compound & symmetry & method & volume per atom [Å3/atom] \\
\hline
Na₃B₅O₉ & C2, #5 & DFT (r2SCAN) & 11 \\
BiPbMg₃ & P3m1, #156 & DFT (r2SCAN) & 28 \\
Ni2ZnSi & Fm-3m & DFT (r2SCAN) & 11 \\
SnPb₂F₆ & Imm2, #44 & DFT-PBE & 18 \\